[DFT (PBEsol)] PdAg7 in Pmm2: ΔEf = 0.0 eV/atom
[DFT (PBEsol)] Ba3Hf2O9Zr in No. 65 (remark: doubtful: it includes the strain energy of another functional's geometry): ΔEf = -3.4 eV/atom
[LAK] platinum manganese in No. 123 (remark: doubtful: it relaxed to a cell whose proportions differ from the given one's by over 8%): ΔEf = -0.8 eV/atom
[PBE+D3(BJ)] AlInP2 in No. 216: ΔEf = -0.4 eV/atom
[DFT (PBE)] Hf2LaNaO6 in No. 38 (remark: doubtful: it includes the strain energy of another functional's geometry): ΔEf = -3.3 eV/atom
[DFT (PBE)] Ba2CaWS6 in I4/m (remark: doubtful: it includes the strain energy of another functional's geometry): ΔEf = -1.4 eV/atom
[DFT (PBE)] TiHf2NbSi8 in Pmm2: ΔEf = -0.5 eV/atom
[PW91] LiCaAlF6 in P312: ΔEf = -3.7 eV/atom